## Sr2FeO4 [P21/c]
r2SCAN+U results
me*: 23.00 m₀

## CrVO4-type InPO4 [Cmcm]
DFT-r2SCAN results
average Bader volume of In: 11.5 Å3
average Bader volume of P: 2.8 Å3
average Bader volume of O: 14.7 Å3

## CaCrCuAs2 [I-4m2]
DFT-r2SCAN results
incompressibility: 63 GPa

## K2Ce(NO3)6 [P21/c]
DFT-r2SCAN results
formation enthalpy: -0.96 eV atom⁻¹